The neutral O self-interstitial (O_i) in O3 Ti1 V1 (space group No. 161) (40-atom supercell) was studied in DFT-r2SCAN (remark: not the ground state), where its computed occupied-unoccupied gap equals 0.000 eV.

Al1 Ga1 N3 Sc1 (space group No. 107) was studied in DFT-PBEsol, where its cell length a equals 3.046 angstrom, its cell length c equals 12.61 angstrom, its volumetric mass density equals 5.215 g/cm^3, its mean nearest-neighbor separation equals 2.031 angstrom and its separation of the closest pair of atoms equals 1.983 angstrom.

Within DFT-PBEsol, an O substitutional on N (O_N) in Mo1 N1 Ti1 (space group No. 15) (substitution level 1/10) is found to have an average DOS within approximately ±0.4 eV of the Fermi level of 0.560 states/eV per atom.

Within MACE-MPA-0 (machine-learned potential), Ge1 Hf2 O8 Si1 (space group No. 12) is found to have a Debye temperature Θ_D from the average sound velocity of 587.3 K.

Bi2 I1 Te1 (space group No. 166) (ε_biaxial = -1.6%, strain plane (0001) in the ordered-cell basis) was studied in rev-vdW-DF2, where its computed occupied-unoccupied gap equals 0.000 eV.

Al10 In1 Mg1 (space group No. 12) was studied in MACE-MPA-0 (machine-learned potential), where its transverse wave speed c_T in a polycrystalline solid equals 2.576 km s⁻¹ and its Debye temperature Θ_D from the average sound velocity equals 331.6 K.

calcium hydride fluoride (110) (space group No. 216) (film 5.7 angstroms in thickness) was studied in PET-MAD-S 1.6 (machine-learned potential), where its surface formation energy equals 0.71 J m⁻².

L10 NiPt (110) (film 7.7 angstroms in thickness) was studied in DFT-PBE, where its work function equals 5.27 eV.